First-principles data

RPBE at r²SCAN's lattice gives a nearest-neighbor Be_Al–Sc_Al pair in wurtzite AlN in P6₃mc (charge state 0, C1 symmetry) an average distance between the defect Be atom and 3 neighboring N atoms of 1.706 Å.